Simulation summary

r2SCAN+rVV10 gives Mn₂FeTe₃ (R-3c, rhombohedral) (at p = 8 GPa) a net moment of 1.22 μB/atom.

DFT (PBE) predicts that AuAgGa₂ (Fm-3m, cubic) has a volume of 18.1 Å³/atom.

PBE+D3(BJ) predicts that cubic CsPbF₃ (Pm-3m, cubic) (uniaxially strained by -1% along [111]) has a calculated band gap of 2.76 eV.

PET-MAD-S 1.6 (machine-learned potential) gives Ta2NbWS8 (P-1) a bulk modulus of 79 GPa.

DFT (PBEsol) predicts that a 2D form of As₂Se₃ (lattice parameters set to As₂S₃ values) has an electron affinity of 3.85 eV.

DFT (PBEsol) gives Mn₂ZnS₃ (C2/m, monoclinic) (C2/m site ordering) (remark: not the ground state) a volume of 15.7 Å³/atom.

PBE+D3(BJ) predicts that HgBi₂TiO₆ (P4mm, tetragonal) (at p = 2 GPa) has a lattice constant a of 5.306 Å, a lattice constant c of 5.275 Å, a density of 8.525 g/cm³, a mean distance to the nearest neighbour of 2.001 Å, a shortest distance from O to its first shell of neighbours of 1.781 Å and a longest distance from O to its first shell of neighbours of 2.056 Å.

DFT (PBE) predicts that Zn₂HfSnO₆ (R3, rhombohedral) (remark: without LO-TO splitting) has a top optical phonon of 691 cm-1.

LAK gives WMoN (I4₁md, tetragonal) (uniaxially strained by -2% along [110]) a density of states within about 0.2 eV of the Fermi level of 0.579 states/eV per atom.

PET-OMat-S (machine-learned potential) gives RhCo (R-3m) a volume of 12.7 Å³/atom.

In experiments on Pd (Fm-3m), the bulk modulus is 180.8 GPa (fcc). DFT (PBEsol) predicts that face-centered cubic Pd has a bulk modulus of 208 GPa.

DFT (PBE) gives In₂GaAlO₆ (R3, rhombohedral) an energy of formation of -1.93 eV/atom.